Within transition-state theory on optB88-vdW//r2SCAN+rVV10, bis(ethylcyclopentadienyl)ruthenium adsorbed on a full inhibitor layer of trimethylamine (bound by NMe3 → C3H8N* + ½ H2; 3.2 per nm²), less one molecule per cell, on bare Ru(0001) (1.57 nm² cell) (remark: not checked against measurements; with estimated vibrations) is found to have an Arrhenius activation energy of molecular desorption at 250 °C of 0.98 eV, a log10 of the rate coefficient for molecular desorption in s⁻¹ at 150 °C of 6.6, a log10 of the rate coefficient for molecular desorption in s⁻¹ at 250 °C of 8.8 and a log10 of the rate coefficient for molecular desorption in s⁻¹ at 350 °C of 10.3.